First-principles data

Mo (molybdenum) (Im-3m, #229), ordered alloy with Sn on 1 of 16 Mo sites, uncharged Mo15Sn ordered cell, symmetry Pm-3m, pulled along [100] under uniaxial stress / r2SCAN / volume change at 1% tensile strain: 0.4 % / volume change at 2.5% tensile strain: 1.1 % / volume change at 5% tensile strain: 2.1 % / volume change at 7.5% tensile strain: 3.1 % / volume change at 10% tensile strain: 3.8 % / volume change at 12.5% tensile strain: 4.4 %